First-principles data

| formula | space group | system | method | result |
|---|---|---|---|---|
| VPtS2Se2 | Pm, no. 6 | - | HSE12s | largest on-site spin moment 1.808 μ_B |
| Co6TiSi4 | P-6m2 | at 2 GPa | CHGNet 0.3.0 (machine-learned potential) | atomic volume 12 Å³ per atom |
| SiSn | F-43m | +1.5% biaxial strain in the (111) plane | hybrid DFT (HSE06) | calculated band gap Eg 0.8 eV |
| C5H10N2O5 | C2/c, no. 15 | at 0.5 GPa | HSE06+D3(BJ) | calculated min. direct gap 6.391 eV |